With PET-MAD-S 1.6 (machine-learned potential), we obtain for SrGa$_{2}$Zn$_{2}$ (Imm2) a formation energy of -0.42 eV atom⁻¹.

With revPBE, we obtain for VTiO$_{4}$ (Cmmm) an electronic density of states near the Fermi level (within about 0.2 eV) of 0.486 states/eV per atom, an electron spin polarization in an energy window around E$_{F}$ of 99.96 % and a maximum local spin moment of 0.951 μ_B.

Calculations on barium aluminum tantalate (Ba$_{2}$AlTaO$_{6}$) (Fm-3m) (initialized in the C2/m phase) with GGA-PBEsol yield a formation energy of -3.12 eV atom⁻¹.

Calculations on Ga4PAsSb2 (Cm) (-1.6% biaxial strain in the (001) plane) with PW91 yield a volume per atom of 25.3 Å3/atom.

With GGA-PBE, we obtain for MnFe$_{2}$Pd (Pmmm) (cell parameters taken from MnFe$_{2}$Ni) (remark: doubtful) a mean NN distance of 2.413 Å and a mean Pd-site bond distance (CN = 12) of 2.545 Å.

With GGA-PBEsol, we obtain for Fe$_{3}$TlTe$_{3}$ (P6$_{3}$/m) an electronic density of states near the Fermi level (within about 0.4 eV) of 0.661 states/eV per atom, an electron spin polarization in an energy window around E$_{F}$ of 33.49 % and a maximum local spin moment of 2.192 μ_B.

Calculations on Cd$_{2}$MnSeTe$_{2}$ (Imm2) (ε$_{biax}$ = -3% in the (001) plane, all other strains zero) with HSE yield a calculated band gap of 1.51 eV.

With AM05, we obtain for SnTiS$_{4}$ (P-3m1) (remark: doubtful: the gap is so narrow that the bands may be inverted) a CBM effective mass of 0.63 m0.